niobium disilicide (10-11) surface in P6_422, no. 181, outer planes as cut: Si/NbSi/Nb/NbSi at depths of 0.0/0.5/1.1/1.7 Å
functional: optB88-vdW//rev-vdW-DF2
remark: not checked against measurements
work function: 4.7 eV
experimental value: NbSi2 (P6222): work function 4.34 eV